Computed values

Q: What does GGA-PBE give for AlIn5P5As (P1)?
A: The formation energy is -0.3 eV/atom.

Task: estimate the MACE-MPA-0 (machine-learned potential) result for MoTiN2 (P-6m2, hexagonal).
Answer: formation energy -1.0 eV/atom

Q: What does GGA-PBEsol give for WRbKCl6 (F-43m, cubic)?
A: The formation energy is -1.4 eV/atom.

Q: What does GGA-PBE give for a two-dimensional structure of Mo2Ti2TeSe7?
A: The formation energy is -0.7 eV/atom.

Task: estimate the PET-OMat-S (machine-learned potential) result for Co2YGe2 (I4/mmm, tetragonal).
Answer: formation energy -0.6 eV/atom

Task: estimate the GGA-PBEsol result for anatase TiO2 (I41/amd).
Answer: formation energy -3.1 eV/atom
In the lab, it shows a formation enthalpy of -938.7 kJ/mol (anatase, 298 K).

Q: What does DFT-LDA give for FeB-type TiSi (Pnma) (remark: doubtful: it includes the strain energy of another functional's geometry)?
A: The formation energy is -0.9 eV/atom.
As measured, it has a formation enthalpy of -159 kJ/mol, or -0.824 eV/atom.

Q: What does DFT-LDA give for a sheet of PbSn3O4 (Pmm2) (1 layer)?
A: The formation energy is -1.3 eV/atom.